CsN3(112) [I4/mcm] with a Ta(110) [Im-3m] overlayer by r²SCAN+rVV10 -> shortest distance across 2.00 Å, interface dipole 3.36 eV